First-principles data

At the optB88-vdW on rev-vdW-DF2 geometries level, an ordered monolayer of the alkyne C14H26 (R-C≡CH → RCC* + ½ H2, R = dodecyl) on clean nickel (111) surface (grafting density 5.5 molecules/nm², 2 per simulation cell) (remark: not checked against measurements; uncertain by about 0.2 μB) shows a change in the ferromagnetic slab's spin moment on coating of -1.2 μB per molecule.
At the BEEF-vdW on rev-vdW-DF2 geometries level, an ordered monolayer of the carboxylic acid C7H5F9O2 (R-COOH → RCOO* + ½ H2, R = 1H,1H,2H,2H-perfluorohexyl) on clean cobalt (0001) surface (grafting density 3.81 molecules/nm², 2 per simulation cell) (remark: not checked against measurements; uncertain by about 0.2 μB) shows a change in the ferromagnetic slab's spin moment on coating of -0.1 μB per molecule.